tetragonal Sc2RuAg2 (I4/mmm); DFT-r2SCAN; color coordinate L*: 74; CIELAB a*: 3; CIE b*: 0.00; C* (CIELAB color): 3
tetragonal Sr2Pd3AgSb4 (P-4m2); DFT-r2SCAN; average volume of strontium atoms by Bader partitioning: 19.9 Å3; average volume of palladium atoms by Bader partitioning: 23.0 Å3; average volume of silver atoms by Bader partitioning: 21.5 Å3; average volume of antimony atoms by Bader partitioning: 27.4 Å3